| formula | system | method | local magnetic moment on the solute atom [μB] | change in total magnetic moment due to the defect [μB] |
|---|---|---|---|---|
| hcp cobalt | substitutional Pd dopant | RPBE | 0.3 | -1.1 |